DFT results

HSE06 predicts that O vacancy with 2 added H atoms near the amorphous SiO2/amorphous InGaZnO4 interface (6.3 Å from interface 2 on the amorphous InGaZnO4 side) (remark: one site in one model; shallow levels aren't counted; the passivant doesn't stay bonded at the defect; includes a wider rearrangement of the stack; its depth differs with its charge) has a stable charge across the gap of amorphous InGaZnO4 of 4 e.